Simulation summary

## Cl-modified Ru(0001) (1.3 Cl nm⁻² added to the bare surface), recoil ejection of RuCl from the surface, kick along the outward normal to the group fragment of 1 Ru and 1 Cl as a whole with ligands that it shared with its neighbours, which has 9 Ru-Ru and 2 Cl-Ru bonds to the surface and whose Ru lies 1.95 Å below the highest atom, 0.76 nm² cell at 0 K
r2SCAN meta-GGA results
mean Ru-Ru anchoring bond length, pre-kick: 2.68 Å
average Cl-Ru bond length to the surface before the kick: 2.50 Å
intra-group Ru-Cl bond length in the unkicked structure: 2.49 Å
total QTAIM charge of the group prior to recoil: -0.40 e
Bader effective charge of the struck ruthenium atom before momentum transfer: 0.07 e
mean Bader charge ⟨q_Ru⟩ of its bonding partners before the recoil: 0.02 e